DFT results

Within sX-LDA, a (311) slab of CaF2-type platinum dialuminide (slab thickness = 14.2 Å) is found to have a vacuum work function of 4.50 eV. A (100) slab of Nb2IrSi2 (P4/mbm, No. 127) (slab thickness = 9.2 Å) was studied in optB88-vdW, where its vacuum work function equals 4.55 eV. Within DFT-HSE06, a (100) slab of Pt4Pd3 (Immm, No. 71) (slab thickness = 6.9 Å) is found to have a vacuum work function of 4.92 eV. Within GAM, the (10-10) surface of MgYPd (P-62m) (12.8 Å film) is found to have a vacuum work function of 3.04 eV.